formula; symmetry; system; theory; remark; E_form [eV per atom]; experiment
Pd₃Rh₄PtAg₄; Cm, No. 8; -; r2SCAN; -; 0.1; -
Ta₄GaC₃; P6₃/mmc, No. 194; -; BEEF-vdW; doubtful: it includes the strain energy of another functional's geometry; -0.6; -
YOs₂Si₂; I4/mmm, No. 139; -; HSE06; doubtful: it includes the strain energy of another functional's geometry; -0.8; -
Co₄Pt₄NiRh₅; Pm, No. 6; -; r2SCAN; doubtful: it includes the strain energy of another functional's geometry; 0.0; -
TiMnRhGe; F-43m, No. 216; -; BEEF-vdW; doubtful: it includes the strain energy of another functional's geometry; -0.5; -
VSCl; C2/m, No. 12; 2D sheet, 1L; optPBE-vdW; doubtful: it includes the strain energy of another functional's geometry; -1.2; -
Sc₃CoIn₂; P4/mmm, No. 123; -; LDA; doubtful: it includes the strain energy of another functional's geometry; -0.5; -
Sc₄C₂Bi; R-3m, No. 166; -; TM; doubtful: it includes the strain energy of another functional's geometry; -0.6; -
Sc₆As₂Se₃S; C2, No. 5; -; PET-OMAD-S (machine-learned potential); -; -1.7; -
orthorhombic perovskite MgTiO3; Pnma; -; PBEsol; -; -3.0; MgTiO3 (geikelite, R-3): formation enthalpy = -1572.8 kJ/mol (298.15 K)
Ru3RhAl4; P4/mmm; -; LDA; doubtful: it includes the strain energy of another functional's geometry; -0.8; -
Ba₅Ag; P4/mmm, No. 123; -; r2SCAN+SOC; -; -0.1; -
Zn₃Al₅; R-3m, No. 166; -; HSE06; -; 0.0; -
TiS₅; Cmcm, No. 63; -; rVV10; -; -0.7; -
Ti4Ni7AgAl4; P-43m; -; PBEsol; -; -0.5; -
FeGeOSe; Pca21; -; rVV10; not the ground state; -0.6; -
TiVMo₂N₄; P-6m2, No. 187; -; HSE06; doubtful: it includes the strain energy of another functional's geometry; -0.9; -
TaMoS4; Pc; -; HSE06+D3(BJ); doubtful: it includes the strain energy of another functional's geometry; -1.2; -
Ca₂Mg₁₀AlIn₂Ga; C2, No. 5; -; rMS-RPBEl; -; -0.1; -
Ir₂CoPtGe₄Si₄; P2/m, No. 10; -; PET-OMat-S (machine-learned potential); -; -0.3; -
Al5PSb4; R3m; -; HSE06; -; -0.3; -
Rb₄Mg₄Bi₃As; I4mm, No. 107; -; r2SCAN; -; -0.7; -
WAlN₂; P3m1, No. 156; -; MS-PBEl; doubtful: it includes the strain energy of another functional's geometry; -0.6; -
HfSn₂S₄Se₂; C2/m, No. 12; 2D sheet, 1L; optB86b-vdW; doubtful: it includes the strain energy of another functional's geometry; -0.7; -
Ag₆ZrSnSe₈; Amm2, No. 38; -; r2SCAN; -; -0.4; -
ScRu₂P₂; I4/mmm, No. 139; -; PBEsol; -; -1.0; -
Hf₅Al; P-62m, No. 189; -; LAK; doubtful: it includes the strain energy of another functional's geometry; -0.1; -
ordered PbSe₀.₄Te₀.₆; I4/mmm, No. 139; -; HSE06; -; -0.5; -
PdSe2; Pa-3; -; OFR2; doubtful: it includes the strain energy of another functional's geometry; -0.3; -
Sc₂Zn₃Ge; Fmmm, No. 69; -; PET-MAD-S 1.6 (machine-learned potential); -; -0.5; -
CsGaSe2; C2/c; -; PBEsol; -; -1.0; -
BaSe₃; Cmcm, No. 63; -; rev-vdW-DF2; -; -1.0; -